Computed values

At the DFT-r2SCAN level, Ag4 Ba2 In5 (space group Fmmm) shows an Ag–In nearest-neighbor distance of 2.80 Å and a Ba–Ag nearest-neighbor distance of 3.49 Å. At the DFT-r2SCAN level, NbCoNiGa (space group F-43m) shows a n(Nb 4d) per atom summed over filled states of 4.4, a band center ε_4d − EF of occupied Nb states of -3.33 eV, a n(Co 3d) per atom summed over filled states of 7.8, a band center ε_3d − EF of occupied Co states of -2.74 eV, a n(Ni 3d) per atom summed over filled states of 8.8 and a band center ε_3d − EF of occupied Ni states of -2.56 eV. According to DFT-r2SCAN, Au1 Pd3 Zr8 (space group P4/mmm) has an average QTAIM charge of Pd of -1.55 e and an average QTAIM charge of Au of -1.50 e. According to DFT-r2SCAN, In1 Pt3 Si4 Y2 (space group P-4m2) has a n(In 5p) per atom summed over filled states of 2.2, a band center ε_5p − EF of occupied In states of -5.01 eV, a n(Si 3p) per atom summed over filled states of 2.9 and a band center ε_3p − EF of occupied Si states of -4.31 eV. According to DFT-r2SCAN, Na3GaNp3S8 (space group R-3m) has a charge-current spin polarization Pj of 100 %. At the DFT-r2SCAN level, Ni2 Sb2 Sc1 Zr1 (space group I-42d) shows an intraband plasma frequency of 3.46 eV, a √⟨v_F²⟩ of 4.59 ×10⁵ m/s, a ρ0λ product of 19.2 ×10⁻¹⁶ Ω m², a smallest intraband plasma frequency of 3.27 eV, an ωp,max of 3.55 eV and an electrical resistivity times electron mean free path (ρ·λ) for transport along the best axis of 18.6 ×10⁻¹⁶ Ω m². According to DFT-r2SCAN, BiAuO2 (space group R-3m) has a n(Bi 6s) per atom summed over filled states of 1.8, a bismuth 6s band centre (filled states only, valence band top at zero) of -9.27 eV, a n(Bi 6p) per atom summed over filled states of 1.3, a bismuth 6p band centre (filled states only, valence band top at zero) of -4.73 eV, a n(Au 5d) per atom summed over filled states of 9.5 and a gold 5d band centre (filled states only, valence band top at zero) of -2.55 eV. At the r2SCAN+rVV10 level, C15H16N2O3S (space group P-1) shows a H–N nearest-neighbor distance of 1.02 Å, a C–H nearest-neighbor distance of 1.08 Å, a C–O nearest-neighbor distance of 1.23 Å, a shortest C–C distance of 1.38 Å and an O–S nearest-neighbor distance of 1.44 Å. According to r2SCAN+rVV10 shifted to the HSE06 gap, Rb3H2I (space group P-3m1) has an ordinary refractive index at 589 nm of 1.70 and a n (E ∥ c, λ = 589 nm) of 1.73. At the r2SCAN+rVV10 level, Bi1 Ca4 N1 Sb1 (space group I4mm) shows a reflectance dip wavelength of 700 nm and a reflectance R(λ_dip) of 4 %. According to DFT-r2SCAN, Ag1 F6 Tl2 Zn1 (space group I4/mmm) has a conduction-band density-of-states effective mass of 5.6 m_e, an effective DOS Nc (T = 300 K) of 3.3e+20 per cm³, a separation between the lowest conduction band and the next one of the same spin of 3.92 eV, a hole mass of 1.3 m_e, a hole density-of-states effective mass of 1.5 m_e and a valence band effective density of states Nv at room temperature of 4.6e+19 per cm³. At the r2SCAN+rVV10 shifted to the HSE06 gap level, NaBa4P3O (space group I4/mcm) shows an ordinary refractive index at 589 nm of 2.88 and a n (E ∥ c, λ = 589 nm) of 3.04. According to r2SCAN shifted to the HSE06 gap, Rb2NpNb3O12 (space group R-3m) has an ordinary refractive index at 589 nm of 2.22 and a n (E ∥ c, λ = 589 nm) of 2.17. At the r2SCAN+rVV10 level, Ta2 Te3 (space group P21/m) shows a real part of the dielectric function at 633 nm of 6.9 and an imaginary part of the relative permittivity at 633 nm of 10. At the r2SCAN+SOC level, Ba3 Cu1 O6 Pt1 (space group C2/c) shows an orbital moment μL of Cu for spins parallel to [1 0 0.38] of 0.021 μB and an orbital moment μL of Cu for spins parallel to [−0.16 0 1] of 0.021 μB. At the DFT-r2SCAN level, Lu3 Tl5 (space group Cmcm) shows an average QTAIM charge of Lu of 1.52 e and an average QTAIM charge of Tl of -0.91 e.